First-principles data

At the PBEsol on HSE06 geometries level, the Si_Ga-V_Ga associate in 3C-gallium(III) phosphide (charge 0, spin 1, about Cs symmetry, nucleus: P with 4 Ga at 2.36 to 2.38 Å, 3.84 Å from the atom with the most spin, mean of 2 alike) (remark: the isotropic part lacks core polarization; in a test radical the isotropic part was over 25% off the all-electron value) shows an A_iso(³¹P) of 16.4 MHz and an axial hyperfine parameter b of phosphorus-31 (with A∥ = a + 2b) of 9.28 MHz.

According to r2SCAN on HSE06 geometries, H_i in zinc-blende indium(III) phosphide [No. 216] (charge 0, spin 1/2, about C3v symmetry, nucleus: P with 4 In at 2.55 to 2.58 Å, 2.58 Å from the atom with the most spin, mean of 3 alike) (remark: this charge is never the stable one; the isotropic part lacks core polarization) has an A_iso(³¹P) of 167 MHz and an axial hyperfine parameter b of phosphorus-31 (with A∥ = a + 2b) of 18.5 MHz.